Crystal; Symmetry; Theory; Shear modulus μ [GPa]; Young's modulus E [GPa]; Poisson coefficient; Density ρ [g/cm^3]; K [GPa]; Universal anisotropic index
Bi2BaTe4; Cmcm; r2SCAN+rVV10; 15.7; 41.7; 0.33; 6.82; 40.5; 1.2
FeNiS4; P21/c; r2SCAN; 101; 235; 0.16; 4.74; 116; 0.13
Zn5Rh2Y4; P2/m; r2SCAN; 23.1; 62.6; 0.35; 6.42; 70.5; 0.64
Zr6C2NS3; C2/m; r2SCAN; 93.0; 235; 0.26; 6.10; 165; 0.43
BaBiO4B; Pnma; r2SCAN; 30.6; 77.3; 0.26; 6.46; 50.6; 1.1
Mg3AgAl3Ge2; P-62m; r2SCAN; 39.2; 100; 0.28; 4.14; 74.6; 0.18
InSc2B2; Cmmm; r2SCAN; 89.7; 213; 0.19; 5.13; 109; 1.8
CuNiLa2Ge4; Amm2; r2SCAN; 54.2; 137; 0.26; 7.28; 94.3; 0.20
AuPd4Te; Cmmm; r2SCAN; 20.0; 57.5; 0.44; 12.5; 148; 17
Bi5Ba8S; I-4; r2SCAN+rVV10; 13.9; 35.7; 0.28; 6.33; 27.0; 0.79
MoWTaTi; F-43m; r2SCAN; 54.5; 151; 0.38; 13; 218; 0.11
La8As4Se3S; R-3m; r2SCAN+rVV10; 42.5; 107; 0.26; 6.13; 74.6; 1.4